DFT results

YbAl2Ge2 in P-3m1; DFT (r2SCAN); average QTAIM charge of Yb: 1.41 e; average QTAIM charge of Al: 1.77 e; average QTAIM charge of Ge: -2.47 e
V12P7 in P-6, #174; DFT (r2SCAN); average QTAIM charge of V: 0.93 e; average QTAIM charge of P: -1.59 e
HfFeAl in Imma, #74; DFT (r2SCAN); average QTAIM charge of Hf: 1.16 e; average QTAIM charge of Fe: -1.48 e; average QTAIM charge of Al: 0.31 e
Sr2Zn15In2 in R-3m, #166; DFT (r2SCAN); average QTAIM charge of Sr: 1.30 e; average QTAIM charge of Zn: -0.16 e; average QTAIM charge of In: -0.10 e
GaAlS3 in P2_1/m, #11; r2SCAN+rVV10; average QTAIM charge of Ga: 1.33 e; average QTAIM charge of Al: 2.35 e; average QTAIM charge of S: -1.23 e
La3Ni2In3 in P-62m, #189; DFT (r2SCAN); average QTAIM charge of La: 1.28 e; average QTAIM charge of Ni: -1.02 e; average QTAIM charge of In: -0.60 e
PdAu2Bi4 in R-3m, #166; r2SCAN+rVV10; average QTAIM charge of Pd: -0.40 e; average QTAIM charge of Au: -0.63 e; average QTAIM charge of Bi: 0.42 e
SrBiGaS4 in P21/m; r2SCAN+rVV10; average QTAIM charge of Sr: 1.58 e; average QTAIM charge of Bi: 1.42 e; average QTAIM charge of Ga: 1.29 e; average QTAIM charge of S: -1.07 e
CaY5Al3 in P6_3/mcm, #193; DFT (r2SCAN); average QTAIM charge of Ca: 1.15 e; average QTAIM charge of Y: 1.20 e; average QTAIM charge of Al: -2.39 e
Sc3Ag4Ge2 in P-62m; DFT (r2SCAN); average QTAIM charge of Sc: 1.59 e; average QTAIM charge of Ag: -0.58 e; average QTAIM charge of Ge: -1.24 e
In7AlSb8 in F-43m, #216; r2SCAN+rVV10; average QTAIM charge of In: 0.53 e; average QTAIM charge of Al: 1.74 e; average QTAIM charge of Sb: -0.68 e
La2Co3As4 in P-4m2; DFT (r2SCAN); average QTAIM charge of La: 1.56 e; average QTAIM charge of Co: -0.04 e; average QTAIM charge of As: -0.75 e
MgIn3Ga3 in R-3, #148; DFT (r2SCAN); average QTAIM charge of Mg: 1.48 e; average QTAIM charge of In: -0.18 e; average QTAIM charge of Ga: -0.32 e
Pd2Au4Bi3 in C2/m, #12; DFT (r2SCAN); average QTAIM charge of Pd: -0.21 e; average QTAIM charge of Au: -0.39 e; average QTAIM charge of Bi: 0.66 e
C13H18N2O3 in P2_1, #4; r2SCAN+rVV10; average QTAIM charge of C: 0.32 e; average QTAIM charge of H: 0.05 e; average QTAIM charge of O: -1.14 e; average QTAIM charge of N: -0.78 e
Y4Mg3Ag10 in Cmce, #64; DFT (r2SCAN); average QTAIM charge of Y: 1.69 e; average QTAIM charge of Mg: 1.49 e; average QTAIM charge of Ag: -1.12 e
antimony oxybromide in C2/m, #12; r2SCAN+rVV10; average QTAIM charge of Sb: 1.83 e; average QTAIM charge of O: -1.28 e; average QTAIM charge of Br: -0.55 e
C16H16N4OS in P-1, #2; r2SCAN+rVV10; average QTAIM charge of C: 0.23 e; average QTAIM charge of H: 0.12 e; average QTAIM charge of O: -1.17 e; average QTAIM charge of N: -1.05 e; average QTAIM charge of S: -0.06 e
Mg3IrZn8 in R3m, #160; DFT (r2SCAN); average QTAIM charge of Mg: 1.58 e; average QTAIM charge of Ir: -1.44 e; average QTAIM charge of Zn: -0.41 e
ScPdZn4 in F-43m, #216; DFT (r2SCAN); average QTAIM charge of Sc: 1.56 e; average QTAIM charge of Pd: -0.72 e; average QTAIM charge of Zn: -0.21 e
HfZr6Al in P4/mmm, #123; DFT (r2SCAN); average QTAIM charge of Hf: -0.48 e; average QTAIM charge of Zr: 0.28 e; average QTAIM charge of Al: -1.23 e
Ag2HfF6 in C2/c; DFT (r2SCAN); average QTAIM charge of Ag: 0.82 e; average QTAIM charge of Hf: 2.91 e; average QTAIM charge of F: -0.76 e
Gd3IrGa2AlGe2 in Amm2, #38; DFT (r2SCAN); average QTAIM charge of Gd: 1.46 e; average QTAIM charge of Ir: -2.46 e; average QTAIM charge of Ga: -0.04 e; average QTAIM charge of Al: 1.47 e; average QTAIM charge of Ge: -1.65 e
Ca6GaGe2 in Immm, #71; DFT (r2SCAN); average QTAIM charge of Ca: 1.22 e; average QTAIM charge of Ga: -2.50 e; average QTAIM charge of Ge: -2.15 e
GdIr3B2 in P6/mmm; DFT (r2SCAN); average QTAIM charge of Gd: 1.51 e; average QTAIM charge of Ir: -0.55 e; average QTAIM charge of B: 0.07 e
Tl3Pu2VSe6 in C2/m; r2SCAN+rVV10; average QTAIM charge of Tl: 0.55 e; average QTAIM charge of Pu: 1.72 e; average QTAIM charge of V: 1.32 e; average QTAIM charge of Se: -1.07 e
CoHf6Br15 in Im-3m, #229; r2SCAN+rVV10; average QTAIM charge of Co: -2.48 e; average QTAIM charge of Hf: 1.98 e; average QTAIM charge of Br: -0.63 e
Ce8VS17 in C2/m; DFT (r2SCAN); average QTAIM charge of Ce: 1.97 e; average QTAIM charge of V: 1.57 e; average QTAIM charge of S: -1.02 e
Mg2IrSi2 in P4/mbm, #127; DFT (r2SCAN); average QTAIM charge of Mg: 1.63 e; average QTAIM charge of Ir: -1.98 e; average QTAIM charge of Si: -0.64 e
Sc2Ni5GaB2 in P4/mbm; DFT (r2SCAN); average QTAIM charge of Sc: 1.58 e; average QTAIM charge of Ni: -0.44 e; average QTAIM charge of Ga: 0.08 e; average QTAIM charge of B: -0.51 e
SrCd(SeO3)2 in P2_1/c, #14; DFT (r2SCAN); average QTAIM charge of Sr: 1.70 e; average QTAIM charge of Cd: 1.36 e; average QTAIM charge of Se: 2.05 e; average QTAIM charge of O: -1.19 e
La12Co5Pt in C2/m, #12; r2SCAN+rVV10; average QTAIM charge of La: 0.80 e; average QTAIM charge of Co: -1.54 e; average QTAIM charge of Pt: -1.88 e